Q: What does TASK give for a regular Si-Si bond with an added H atom near the SiO2/Si0.75Ge0.25(001) interface, Si0.75Ge0.25 strained to Si (z = 1.6 Å into Si0.75Ge0.25, with z = 0 at interface 1) (remark: one site in one model; a metastable level in HSE06; its depth differs with its charge; the same calculation in HSE06 missed its lab check)?
A: The E(+1/0) − EV, with EV of Si0.75Ge0.25 is 0.62 eV and the E(0/-1) − EV, with EV of Si0.75Ge0.25 is 0.25 eV.